DFT results

formula	system	theory	remark	quadrupole coupling C_Q of ²H [MHz]	field-gradient asymmetry η
amorphous InGaZnO4 of low density (5.53 g/cm³)	H atom (neighbours In at 1.82 Å (which has 4 O), In at 1.95 Å (5 O); nearest O at 2.85 and 2.93 Å) at an O vacancy holding one H (charge +1; as H on metal; the missing O was bonded to 2 In and 1 Ga; nearest metals In at 2.1 Å, In at 2.2 Å, Ga at 2.9 Å, Zn at 3.8 Å and Zn at 4.1 Å)	r²SCAN	such values missed their lab check, which had only other elements; a learned potential made the glass	0.066	0.17
amorphous In-Zn oxide (In:Zn = 1:1)	H atom (neighbours Zn at 1.64 Å (which has 3 O), In at 2.09 Å (5 O), In at 2.31 Å (4 O); nearest O at 2.36 and 2.36 Å) at interstitial H (charge -1; as H on metal; nearest metals Zn at 1.6 Å, In at 2.1 Å, In at 2.3 Å, Zn at 2.6 Å and Zn at 3.1 Å)	r²SCAN	such values missed their lab check, which had only other elements; a learned potential made the glass; usually not the lowest form at this charge; includes a lasting rearrangement of the glass	0.046	0.66
non-crystalline In–Ga–Zn oxide with [In]:[Ga]:[Zn] = 1:1:2	H atom (of a hydroxyl; nearest O at 0.971 and 2.25 Å; its O has Ga at 1.97 Å (which has 5 O), Zn at 2.10 Å (4 O), Zn at 2.21 Å (4 O)) at interstitial H (charge +1; as a hydroxyl; nearest metals Ga at 2.3 Å, Zn at 2.4 Å, Zn at 2.5 Å, Zn at 2.6 Å and In at 3.1 Å)	HSE06 on r2SCAN geometries	such values missed their lab check, which had only other elements; a learned potential made the glass	0.293	0.04
non-crystalline In–Ga–Zn oxide with [In]:[Ga]:[Zn] = 2:1:1	H atom (neighbours Zn at 1.62 Å (which has 3 O), Ga at 1.83 Å (4 O); nearest O at 2.45 and 2.65 Å) at interstitial H (charge -1; as H on metal; nearest metals Zn at 1.6 Å, Ga at 1.8 Å, In at 3.0 Å, In at 3.2 Å and Zn at 3.3 Å)	HSE06 on r2SCAN geometries	such values missed their lab check, which had only other elements; a learned potential made the glass; usually not the lowest form at this charge	0.081	0.03